formula  space group  case  method  remark  result
PtTeCl₂  P1̄  2D sheet, 1-layer slab  vdW-DF-cx  -  ionization energy 6.93 eV
Au₂RbCsO₂  Immm  -  r2SCAN+D3(BJ)-ATM  -  ε_s 6.7
AgAu₄ (110) surface  C2/m  10.3 Å slab  DFT-HSE06  -  work function 4.70 eV
Sn₂HfS₂TeSe₃  Cm  -  rev-vdW-DF2  -  heat of formation -0.68 eV/atom
Al₂Au₇Mg (110) surface  I4/mmm  4.3 Å slab  DFT-r2SCAN  -  E_surf 0.85 J/m2
Ti₂NbHfO₈  Pmm2  V_O⁰ (site 5 of 8), relative to the pure elements, supercell of 24 atoms  DFT-PBEsol  -  energy of formation 5.59 eV
PbSnTe2  Pmma  neutral Sn-on-Pb antisite, 32-atom cell, from the pure elements  DFT-r2SCAN  -  energy of formation 0.55 eV
Cr2FeGaN  P4/mmm  -  r2SCAN+rVV10  -  electronic density of states near the Fermi level (within about 0.4 eV) 0.699 states/eV per atom; spin polarization around the Fermi energy -0.10 %; largest single-site spin moment (m_max) 2.283 μ_B
Zr4InN3  P63/mmc  -  DFT-r2SCAN  -  cell length a 3.260 angstrom; c 25.59 angstrom
BiZr (101) surface  P4/nmm  13.4 Å slab  DFT-r2SCAN  -  electronic density of states near the Fermi level (within about 0.2 eV) 0.634 states/eV per atom
Ga₂TiHf₂ (100) surface  P4/mbm  10.4 Å slab  r2SCAN+D3(BJ)-ATM  doubtful: it includes the strain energy of another functional's geometry  E_surf 2.49 J/m2
PdTa₃  Cmmm  -  DFT-r2SCAN  -  electronic density of states near the Fermi level (within about 0.2 eV) 0.931 states/eV per atom; ⟨v_F⟩ 4.154 10⁵ m/s
AuBaSbTe₃ (010) surface  P2₁/m  6.7 Å slab  DFT-HSE06  -  calculated energy gap 1.12 eV
Cu₆Pd₅Pt (010) surface  Cmmm  12.6 Å slab  DFT-r2SCAN  doubtful  electronic density of states near the Fermi level (within about 0.2 eV) 0.987 states/eV per atom
PdSbF6  Fm-3m  Pb substituting for Sb, 1 in 4  DFT-r2SCAN  -  electronic density of states near the Fermi level (within about 0.4 eV) 0.250 states/eV per atom
InRh₂Mg  P4/mmm  V_Mg⁰, simulation box of 32 atoms  DFT-PBEsol  -  electronic density of states near the Fermi level (within about 0.4 eV) 0.504 states/eV per atom